DFT results

At the scalar-relativistic r²SCAN level, the Sc–La pair (neutral atoms, isolated) (lab energies for La on stationary Sc, classical scattering off the repulsive wall of the lowest electronic state found) (remark: not checked against measurements) shows a nuclear stopping cross section (at 409 eV) of 701 eV Å², a nuclear stopping cross section (at 1227 eV) of 1290 eV Å², a nuclear stopping cross section (at 4090 eV) of 2210 eV Å² and a nuclear stopping cross section (at 12269 eV) of 3410 eV Å².
At the optB88-vdW//rev-vdW-DF2 level, TiHBr<sub>3</sub>_ad → TiBr<sub>3</sub>_ad + H_ad on Al-terminated γ-TiAl (110) (remark: this method puts whole depositions too far uphill) shows a reaction energy (each species adsorbed separately) of -0.01 eV.
At the LAK on r²SCAN geometries level, a Zn atom (bonded to 3 O; to 4 O without the defect; 2.54 Å from the defect) at an O vacancy (charge +2; the missing O was bonded to 4 Zn; nearest metals Zn at 2.4 Å, Zn at 2.5 Å, Zn at 2.5 Å, Zn at 2.7 Å and Zn at 3.6 Å) in amorphous Ga-Zn oxide (Ga:Zn = 1:5) (remark: such values missed their lab check; a learned potential made the glass) shows a quadrupole coupling C_Q of ⁶⁷Zn of 57.2 MHz.
According to PBEsol + Boltzmann transport with a constant relaxation time, B2 PdBe (r2SCAN lattice parameters and atomic positions) (remark: the same calculation in r2SCAN missed its lab check on Hall coefficients for a constant mean free path; the lattice has imaginary phonons at 295 K in one or more functionals; the mean Hall coefficient's sign depends on the scattering that is assumed) has an ordinary weak-field Hall coefficient at 295 K (negative if electron-like) of 0.626 ×10⁻¹⁰ m³/C.
At the r²SCAN with HSE06 band edges level, Nb-site Zn in ferroelectric lithium metaniobate [R3c, rhombohedral] (remark: the carriers may be the host's own; a charge may not be stable) shows a highest stable charge of 3 e.
At the LDA level, oxygen-deficient Ba-doped rutile TiO<sub>2</sub> (1 Ti-site Ba and 1 O vacancy in 16 f.u.) (lowest in energy of the configurations sampled, zero-stress P1 structure, undistorted rutile axes a ≤ b, monodomain at 0 K with strain held fixed) (remark: the same calculation in r2SCAN+rVV10 missed its lab check; the rutile cell is partly reconstructed; the rutile cell can't hold a distortion that may lower it; the cell is polar, so this may be a frozen ferroelectric's response; undoped rutile TiO2 comes out much too soft) shows a permittivity between fields of ±1 MV/cm (along c) of 79.1, a polarization induced by 1 MV/cm (along c, in the stiffer sense) of 6.72 μC/cm², an energy density stored at 1 MV/cm (along c, in the stiffer sense) of 3.33 J/cm³, a polarization induced by 1 MV/cm (along c, in the softer sense) of 7.11 μC/cm² and an energy density stored at 1 MV/cm (along c, in the softer sense) of 3.59 J/cm³.
At the RPBE on rescaled rev-vdW-DF2 geometries level, atomic S on the Si-terminated tetragonal MoSi2(112) surface (1.2 S atoms/nm², most stable site) (remark: the same calculation in rev-vdW-DF2 missed its lab check on pure metals) shows an adsorption energy (S taken from gaseous H2S minus H2, negative if exothermic) of -0.94 eV.
At the transition-state theory on r²SCAN+rVV10 level, the reaction [C4H9S]* + Ru(EtCp)(dmpd) → dmpd* + [C4H9S]Ru(EtCp) (Ru(EtCp)(dmpd) = (2,4-dimethylpentadienyl)(ethylcyclopentadienyl)ruthenium) at a full inhibitor layer of butanethiol (bound by BuSH → C4H9S* + ½ H2; 5.6 per nm²), less one molecule per cell, on bare TiN(100) (1.78 nm² cell, gas at 10 Pa) (remark: not checked against measurements; from a constrained structure, not a true saddle; its electronic state is in doubt; the reference layer relaxed to a lower form; with estimated vibrations) shows a Arrhenius activation energy of the reaction from the adsorbed state (250 °C) of 5.73 eV, a log10 of the prefactor of the reaction from the adsorbed state in s⁻¹ (250 °C) of 13.6 and a log10 of the rate constant of the reaction from the adsorbed state in s⁻¹ (250 °C) of -41.6.
At the PBEsol level, H migration by the interstitial mechanism in zinc-blende ZnSe [F-43m] (path: the lowest for long-range travel, charge +1) (remark: not checked against measurements) shows a lowest principal value of the saddle's elastic dipole less the ground state's orientation average (positive if it expands the crystal) of -5.6 eV, a middle principal value of the saddle's elastic dipole less the ground state's orientation average (positive if it expands the crystal) of -0.9 eV and a highest principal value of the saddle's elastic dipole less the ground state's orientation average (positive if it expands the crystal) of -0.8 eV.
At the LAK + Boltzmann transport with a constant mean free path level, full-Heusler Ni<sub>2</sub>ZrIn (r2SCAN lattice parameters and atomic positions) (remark: not checked against measurements) shows a transverse orbital magnetoresistance Δρ/ρ (averaged over three axes, with field times mean free path at 100 T nm) of 1.5 %, a transverse orbital magnetoresistance Δρ/ρ (averaged over three axes, with field times mean free path at 1000 T nm) of 42 %, a longitudinal orbital magnetoresistance Δρ/ρ (averaged over three axes, with field times mean free path at 100 T nm) of 1.0 % and a longitudinal orbital magnetoresistance Δρ/ρ (averaged over three axes, with field times mean free path at 1000 T nm) of 15 %.
At the PBEsol ΔSCF on r²SCAN+rVV10 geometries level, a surface Ta atom (bonded to 5 N, and to F of the adsorbate; 0.5 Å below the adsorbate-free surface's top heavy atom; one of 2 alike) beside reacted XeF2 (split into Xe (on Ta) and 2 × F (on Ta)) on bare cubic TaN(100), distorted (coverage 0.65 per nm²) (remark: its lab check passed, but had no case like this; the thin slab distorts; the surface is metastable, as it has a lower form; the slab is probably too thin, so it may be 0.4 eV off; other products may be lower) shows a core-level Ta 4f7/2 binding-energy shift (relative to the substrate's own line) of 0.20 eV.
According to PBE0-D3(BJ), the gas-phase reaction AlH2(CH3) → Al(CH3) + H2 (remark: the same calculation in ωB97M-V missed its lab check on main-group barriers) has an activation enthalpy at 298 K (one step) of 267.1 kJ/mol and an activation entropy at 298 K and 1 bar (one step) of -9 J/(mol K).
According to LDA, polar orthorhombic (Pca21) HfO2 with Nd on 12.5% of the cation sites and compensating vacancies on 3.12% of the O sites (stress-free, one quasi-random Hf28Nd4O62 cell, single domain, axis 1 the long one and 3 along the polarization as counted from fluorite) (remark: not checked against measurements; the polar phase is strongly distorted) has a piezoelectric constant d33 of -0.7 pm/V, a piezoelectric constant d31 of 1.0 pm/V, a piezoelectric constant d32 of -1.1 pm/V, a piezoelectric constant d15 of 4.5 pm/V, a piezoelectric constant d24 of 9.6 pm/V and a piezoelectric constant d33,f of a clamped film (along c) of -0.77 pm/V.
At the LAK ΔSCF on r²SCAN geometries level, an In atom (neighbours O at 2.09, 2.23, 2.24, 2.34 and 2.58 Å; H at 1.83 Å; nearest metal In at 3.19 Å; 1.83 Å from the defect) at an O vacancy holding one H (charge -1; as H on metal; the missing O was bonded to 3 In; nearest metals In at 1.4 Å, In at 1.9 Å, In at 2.3 Å, In at 3.1 Å and In at 3.8 Å) in amorphous-phase In<sub>2</sub>O<sub>3</sub> (remark: not checked against measurements; a learned potential made the glass; metals trap two of the electrons, and in HSE06 such forms are almost never as stable as charge +1; without the cell's charged background, about 0.2 eV higher per unit of positive charge) shows a core-level In 3d binding-energy shift (relative to its element's mean in the defect-free film) of 0.17 eV.
According to rev-vdW-DF2, the band of the bend of OH bonded to two Hf (the highest in wavenumber of 5 such; one mode per cell) at the reacting site after the step O-H* + HfBr4 → O-HfBr3* + HBr on hydroxylated monoclinic HfO2(-111), with 2.3 terminal OH and 2.3 bridging OH per nm² (1.3 nm² cell) (remark: not checked against measurements; the product may have lower forms) has an infrared intensity (per cell, field normal to the surface) of 0.5 km/mol.
At the ωB97M-V/C-PCM//B3LYP-D4 level, silicon–carbon bond cleavage by the F⁻ ion in water for SiC or SiCO modeled as the cluster Si(CH<sub>2</sub>SiH<sub>3</sub>)<sub>2</sub>F-CH<sub>2</sub>SiH<sub>3</sub> (3 additional explicit water molecules, 1 M etchant, associative mechanism) (remark: this method missed its lab check; the change with temperature is unreliable) shows a log10 of the Eyring rate per bond in s⁻¹ (80 °C, 1 mol/L of etchant) of -11.5.
According to r²SCAN+rVV10 on rev-vdW-DF2 geometries, an ordered monolayer of the thiol C18H38S (R-SH → RS* + ½ H2, R = octadecyl) on clean Ir(111) single-crystal surface (molecular coverage 5.24 nm⁻², 1 per periodic cell) (remark: not checked against measurements) has a work function of the uncoated surface of 5.64 eV.
According to r²SCAN+rVV10, aniline adsorbed on amorphous InGaZnO4 with 6.9 OH per nm² (undissociated, 0.86 molecules/nm²) (remark: one small patch, and a learned potential made the glass; the surface is metastable, as it has a lower form) has a shortest bond from adsorbate N to surface Ga of 2.27 Å, a shortest hydrogen bond (N-H···O, from the adsorbate's H to the acceptor) of 1.98 Å, a largest change in C-N bond length on adsorption of 0.034 Å and a largest change in N-H bond length on adsorption of 0.017 Å.
According to scalar-relativistic MP2, the Cr–Ni pair (neutral atoms, isolated) (b = 0 trajectory on the lowest electronic state found, as a function of relative translational energy) (remark: not checked against measurements; far from CCSD(T), as second order isn't enough) has a distance of closest approach (at 30 eV) of 1.124 Å.
At the transition-state theory with Eckart tunneling on PW6B95-D3(BJ)//ωB97X-D3(BJ) level, the gas-phase oxidative addition Rh(C2H4)(acac) + CH3CH2I → Rh(C2H4)(C2H5)(acac)I (acac: acetylacetonate) (remark: the same calculation in ωB97M-V missed its lab check on rates; overstated, as the saddle lies below the reactants; may be far slower at low pressure; backside and radical paths weren't searched) shows a log10 of the rate constant in cm³ molecule⁻¹ s⁻¹ (100 °C, high-pressure limit) of -12.0, a log10 of the rate constant in cm³ molecule⁻¹ s⁻¹ (200 °C, high-pressure limit) of -12.8, a log10 of the rate constant in cm³ molecule⁻¹ s⁻¹ (300 °C, high-pressure limit) of -13.3 and a log10 of the rate constant in cm³ molecule⁻¹ s⁻¹ (400 °C, high-pressure limit) of -13.6.
According to r²SCAN on HSE06 geometries, Al-site C in sapphire (aluminum(III) oxide) (charge +3, spin 1, about C1 symmetry, nucleus: Al with 6 O at 1.83 to 1.99 Å, 1.85 Å from the atom with the most spin) (remark: the isotropic part lacks core polarization) has an isotropic ²⁷Al hyperfine coupling a of -12.6 MHz and an axial ²⁷Al hyperfine coupling b (A∥ = a + 2b) of 0.49 MHz.
According to r²SCAN-D4//ωB97X-D3(BJ), the gas-phase electron-impact dissociative ionization GaH<sub>2</sub>(OH) + e⁻ → H⁺ + GaH(OH) + 2e⁻ (remark: not checked against measurements) has a thermochemical threshold energy at 0 K of 16.83 eV.
According to r2SCAN, the antipolar o-phase (Pbca) of Hf<sub>0.5</sub>Zr<sub>0.5</sub>O<sub>2</sub> in which N replaces 6.25% of the host anions and charge-balancing vacancies take up 3.12% of the O sublattice (relaxed lattice parameters and positions (zero stress), one Hf<sub>16</sub>Zr<sub>16</sub>O<sub>58</sub>N<sub>4</sub> SQS, no configurational averaging) (remark: not checked against measurements) has a calculated band gap (counting any defect levels) of 3.37 eV.
According to r²SCAN+rVV10, OH adsorbed on a bare Si<sub>0.5</sub>Ge<sub>0.5</sub>(100) slab, p(2×2), dimers buckled (undissociated, 0.82 molecules/nm²) (remark: one random arrangement of the alloy) has a shortest bond from adsorbate O to surface Si of 1.65 Å and a largest change in O-H bond length on adsorption of -0.011 Å.
At the r²SCAN-D4//ωB97X-D3(BJ) level, the gas-phase dissociative ionization e⁻ + Rh(NMe2)2 → Rh(NMe2) + NMe2⁺ + 2 e⁻ (remark: not checked against measurements; a ground state's spin is unsure; the ion is taken intact, though it has a lower isomer) shows a thermochemical threshold energy at 0 K of 11.35 eV.
At the transition-state theory on optB88-vdW//r²SCAN+rVV10 level, Mo(CO)6 adsorbed on amorphous Ta<sub>2</sub>O<sub>5</sub> film surface with an areal OH density of 4.7/nm² (surface cell area 1.27 nm²) (remark: not checked against measurements; one patch of a glass that a learned potential made; the slab has a lower form) shows a Arrhenius activation energy of molecular desorption (250 °C) of 0.80 eV, a log10 of the rate constant of molecular desorption in s⁻¹ (150 °C) of 7.7, a log10 of the rate constant of molecular desorption in s⁻¹ (250 °C) of 9.5, a log10 of the rate constant of molecular desorption in s⁻¹ (350 °C) of 10.8 and a log10 of the rate constant of molecular desorption in s⁻¹ (450 °C) of 11.6.
At the optB88-vdW//rev-vdW-DF2 level, the TiSi<sub>2</sub>(131) surface step SiClF<sub>3</sub>(ad) → SiClF<sub>2</sub>(ad) + F(ad) (Strukturbericht C54, Si/Ti-terminated, cell edges a < b < c) (remark: not checked against measurements) shows a reaction energy (each species adsorbed separately) of -1.75 eV.
According to HSE06-D3(BJ)//r²SCAN+rVV10 with a CCSD(T) cluster correction, the reaction SnH2* → Sn* + H2(g) (elimination from an adsorbed fragment; the group's H leaves with one of its own H atoms) bridging neighbouring atoms of two dimers in one row (Si and Si) on otherwise H-terminated Si(001)-(2×1) (cell area 2.36 nm²) (remark: not checked against measurements; includes a rearrangement after desorption) has a desorption energy of the gaseous product of -0.33 eV.
At the LDA level, wurtzite ZnO with Si on 4.17% of the cation sites and compensating vacancies on 4.17% of the cation sites (stress-free, one quasi-random Zn44Si2O48 cell) (remark: the same calculation in r2SCAN+rVV10 missed its lab check) shows an optical permittivity perpendicular to c of 4.70 and an optical permittivity along c of 4.78.
According to transition-state theory on r²SCAN+rVV10, a single K adatom on Cu(100) (remark: this method missed its lab check on barriers; only a scale, as the barrier is under 3 kT) has a rate per path of hopping in the easiest direction (25 °C) of 3e+11 s⁻¹, a rate per path of hopping in the easiest direction (100 °C) of 3.8e+11 s⁻¹, a rate per path of hopping in the easiest direction (250 °C) of 5.1e+11 s⁻¹ and a rate per path of hopping in the easiest direction (400 °C) of 6e+11 s⁻¹.
According to HSE06 on r²SCAN geometries, an O atom (bonded to 4 In; 2.72 Å from the defect) at interstitial H (charge +1; as a hydroxyl; nearest metals In at 2.4 Å, In at 2.6 Å, In at 2.7 Å, In at 2.7 Å and Ga at 2.9 Å) in amorphous In-Ga oxide (In:Ga = 2:1) (remark: such values missed their lab check; a learned potential made the glass; the sign means little, as η is near 1) has a quadrupole coupling C_Q of ¹⁷O of 3.59 MHz.
At the HSE06 on r²SCAN geometries level, an O atom (bonded to 2 In and 1 Ga at 1.82 to 2.17 Å) in amorphous In-Ga-Zn-O (In:Ga:Zn = 2:1:1) (non-defective cell, melt-quench realization 7) (remark: such values missed their lab check; a learned potential made the glass) shows a quadrupole coupling C_Q of ¹⁷O of 5.08 MHz.